Computed values

We ran r2SCAN+rVV10 on HgBeTe2 [I-42d, no. 122] and found that its one-dimensional rms displacement of Hg atoms at 0 K is 0.044 Å, its one-dimensional rms displacement of Be atoms at 0 K is 0.072 Å and its one-dimensional rms displacement of Te atoms at 0 K is 0.039 Å.